Computed values

According to r²SCAN, Ba<sub>2</sub>CdGa<sub>2</sub>O<sub>6</sub> in C2/m, no. 12 (remark: doubtful) has a hole eff. mass (directional harmonic avg.) of 1.305 m_e.
According to MACE-MPA-0 (machine-learned potential), MgGe<sub>4</sub>O<sub>9</sub> in C2, no. 5 (remark: without LO-TO splitting) has a highest phonon wavenumber at q = 0 (without LO–TO splitting) of 856 cm⁻¹.
According to LDA, baddeleyite-type HfO<sub>2</sub> (-3.6% strain applied along the [100] axis) has a calculated energy band gap of 3.93 eV. When unstrained HfO2 (monoclinic, P21/c) is measured, the band gap is 5.8 eV.
At the PET-OMat-S (machine-learned potential) level, In<sub>6</sub>NP<sub>4</sub>As in P3m1, no. 156 shows an average volume per atom of 25.2 Å³ per atom.